1. rhombohedral InGaAl3N5 (space group R3m), zinc-on-indium substitution, 1/4 substitution: PBE lattice constant a 3.192 Å, lattice constant c 39.70 Å, mean distance from the doped site to its 4 nearest neighbours 2.018 Å, change in volume per atom -1.693 %